Ta3Ti gate on ZrO2 / r2SCAN with HSE06 band edges (remark: a learned potential made the glass; doubtful) / hole barrier 4.08 eV
Pt(001) on Si-ended La2SiO5(010) (X1 oxyorthosilicate structure) / r2SCAN+rVV10 with HSE06 band edges / electron barrier 3.05 eV
Pb(111) on Sn-ended Zr2SnC(0001) (211 MAX structure) / r2SCAN+rVV10 / work of separation 1.49 J/m² / work of adhesion (at most twice the metal's surface energy) 0.931 J/m² / contact angle 0 degrees / spacing 3.06 Å
Fddd TiSi2(001) on Pm-3m NbIr3(111) / r2SCAN+rVV10 / work of separation 5.08 J/m² / shortest distance across 2.44 Å / contact potential -1.69 eV